compound & symmetry & theory & result \\
\hline
Ge$_{3}$Si$_{3}$N$_{8}$ & R$\bar{3}$m & PBE & hole mass (harmonic mean over directions) 0.654 m_e; shear modulus (Hill average) 200.9 GPa; Young's modulus (Hill average) 477.3 GPa; elastic constant C11 563.5 GPa; elastic constant C12 123.4 GPa; elastic constant C13 79.68 GPa \\
Co$_{3}$ZnSi$_{5}$ & P3m1 & PBE & lattice constant a 3.797 Å; lattice constant c 9.592 Å; density 5.304 g/cm³; mean distance to the nearest neighbour 2.320 Å; shortest distance between two atoms 2.286 Å \\